| formula | symmetry | system | functional | result |
|---|---|---|---|---|
| ZnGaSnSb3 | Imm2 | - | r2SCAN+rVV10 | EFG Vzz (Zn) -1.80 ×10²¹ V/m²; ηQ(Zn) 0.33; absolute value of the nuclear quadrupole coupling constant of zinc 5.32 MHz; highest Zn NQR frequency 1.56 MHz; EFG Vzz (Ga) -4.87 ×10²¹ V/m²; ηQ(Ga) 0.46 |
| La2Pt4CuGa3 | P-4m2 | - | r2SCAN | DOS(EF) (with SOC) 0.44 per eV per atom |
| La7FeBr12 | R-3 | - | r2SCAN+rVV10 | conduction-band density-of-states effective mass 4.0 m₀; CB effective density of states at 300 K 2e+20 cm⁻³; gap to the next-higher conduction band in the same spin channel 0.03 eV; effective hole mass 6.8 m₀; valence-band density-of-states effective mass 7.4 m₀; effective density of states at the valence band edge at 300 K 5e+20 cm⁻³ |
| Ni8Zn2Sn | C2/m | 119Sn Mössbauer spectrum | r2SCAN | Sn IS vs. CaSnO3 or SnO2 1.30 mm/s; ΔEQ(Sn) 0.19 mm/s; EFG Vzz (Sn) -2.09 ×10²¹ V/m²; ηQ(Sn) 0.86 |
| Mg2Ru5SiP2 | P4/mbm | - | r2SCAN | n(Ru 4d) per atom summed over filled states 7.5; barycentre of the filled part of the Ru 4d band referenced to the Fermi energy -2.57 eV; n(Si 3p) per atom summed over filled states 2.8; barycentre of the filled part of the Si 3p band referenced to the Fermi energy -4.12 eV; n(P 3p) per atom summed over filled states 3.4; barycentre of the filled part of the P 3p band referenced to the Fermi energy -5.86 eV |
| Ru2RhGa3 | Cmmm | - | r2SCAN | rigidity modulus 104 GPa; E-modulus 271 GPa; negative ratio of transverse to axial strain 0.30; crystallographic density Dx 10.6 g/cm³; incompressibility K 222 GPa; AU 0.02 |
| La2RuPd3Ge4 | P-4m2 | - | r2SCAN | EFG Vzz (La) 2.27 ×10²¹ V/m²; ηQ(La) 0.89; absolute value of the nuclear quadrupole coupling constant of lanthanum 11.3 MHz; highest La NQR frequency 2.22 MHz; EFG Vzz (Ru) -2.78 ×10²¹ V/m²; ηQ(Ru) 0.00 |
| SrIr4Ge6 | I-42m | - | r2SCAN | optical dielectric constant (real part, 633 nm) 20; Im(ε) at 633 nm 11 |
| Ti5Te | P-62m | - | r2SCAN | mean Bader charge on titanium atoms 0.32 e; mean Bader charge on tellurium atoms -1.59 e |
| TiMn6Ge6 | P6/mmm | - | r2SCAN | ρλ figure of merit along the worst transport axis 31.2 ×10⁻¹⁶ Ω m²; current spin polarization 39 % |
| RbInPu2Br8 | P2/m | - | r2SCAN+rVV10 shifted to the HSE06 gap | static refractive index n(0) 1.85; high-frequency dielectric constant 3.42; real refractive index (589 nm) 1.91; double refraction at long wavelengths 0.133; refractive-index anisotropy at 589 nm 0.159; optical absorption edge at 1 μm⁻¹ (direct transitions only) 2.82 eV |
| Ba2SrPd9 | R-3m | - | r2SCAN | absolute value of the nuclear quadrupole coupling constant of strontium 55.7 MHz; highest Sr NQR frequency 9.29 MHz |